Within transition-state theory on RPBE with r²SCAN+rVV10's prefactor, an individual Sb atom on the (0001) surface of Re (remark: the same calculation in r2SCAN+rVV10 missed its lab check on barriers) is found to have a rate per path of hopping in the easiest direction (25 °C) of 1.4e+10 s⁻¹ and a rate per path of hopping in the easiest direction (100 °C) of 3.5e+10 s⁻¹.
Within DFT (PBEsol), Ru-doped Σ9 (221)[11̄0] symmetric tilt grain boundary of fcc Rh (areal solute density 1/0.87 nm⁻²) (remark: only its sign in r2SCAN was checked against measurements) is found to have a Rice-Wang change in the work of separation per solute atom (negative if embrittling) (solute at its most stable site on either fracture surface) of -0.05 eV.
Within HSE06 on r²SCAN geometries, an O atom (bonded to 3 In; 2.64 Å from the defect) at interstitial H (charge -1; as H on metal; nearest metals Zn at 1.6 Å, In at 1.9 Å, In at 2.8 Å, Ga at 3.1 Å and In at 3.4 Å) in a-InGaZnO (In:Ga:Zn = 3:2:1) (remark: such values missed their lab check; a learned potential made the glass; usually not the lowest form at this charge; includes a lasting rearrangement of the glass) is found to have a quadrupole coupling C_Q of ¹⁷O of 5.62 MHz.
Within ωB97M-V/SMD//B3LYP-D4, H₃PO₄-assisted aqueous Si–N bond hydrolysis at SiF₂-NH in the cyclic silicon nitride cluster model SiF₂NH(SiH₂NH)₃ (associative attack at 1 molar etchant, with 3 more water molecules included explicitly) (remark: this method missed its lab check) is found to have an electronic energy of the reactant complex relative to the separated reactants of -39.8 kJ/mol, an electronic energy of the first transition state relative to the separated reactants (Si-O forms) of -30.5 kJ/mol, an electronic energy of the first intermediate relative to the separated reactants (adduct) of -48.1 kJ/mol, an electronic energy of the second transition state relative to the separated reactants (H transfer) of -37.9 kJ/mol, an electronic energy of the second intermediate relative to the separated reactants (adduct) of -73.5 kJ/mol and an electronic energy of the third transition state relative to the separated reactants (Si-O forms) of -46.0 kJ/mol.
Within DFT (r2SCAN), Si_Al-C_Al in sapphire (Al₂O₃) (charge -1, C1 symmetry, local vibrational mode: the 4th highest of 5) is found to have a share of the mode's kinetic energy (on the defect's C) of 0.46, a share of the mode's kinetic energy (on an O 1.42 Å from the defect's C) of 0.17, a share of the mode's kinetic energy (on an O 1.45 Å from the defect's C) of 0.13, a share of the mode's kinetic energy (on the defect's Si) of 0.02 and an angle of the motion from the c axis (for the defect's C) of 79 degrees.
Hf on La's site next to N on O's site in hexagonal La2O3 (P-3m1) (charge 0, on the O site with 4 La at 2.37 to 2.45 Å, atom: N with 1 Hf at 1.96 Å and 3 La at 2.39 Å, part of the defect) was studied in r²SCAN ΔSCF (remark: such values missed their lab check), where its core-level N 1s binding-energy shift (relative to N on O's site at charge -1) equals 0.81 eV, its initial-state part of the N 1s shift (relative to N on O's site at charge -1) equals 0.60 eV and its final-state (screening) part of the N 1s shift (relative to N on O's site at charge -1) equals 0.21 eV.
Within DFT (r2SCAN), polar orthorhombic (Pca21) Hf0.5Zr0.5O2 with Ga on 3.12% of the cation sites and P on 3.12% of the cation sites (stress-free, one quasi-random Hf15Zr15GaPO64 cell, uniform polarization reversal with oxygen crossing the cation planes, through Pbcm) (remark: the same calculation in r2SCAN+rVV10 missed its lab check; real films switch at far lower fields) is found to have an intrinsic coercive field from the path's steepest slope (forward) of 34.0 MV/cm and an intrinsic coercive field from the path's steepest slope (backward) of 34.0 MV/cm.
Within RPBE//rev-vdW-DF2, the reaction CoO(EtCp)* → CoO* + (EtCp)* on Co(0001) (remark: this method puts whole depositions too far uphill) is found to have a reaction energy (each species adsorbed separately) of 1.07 eV.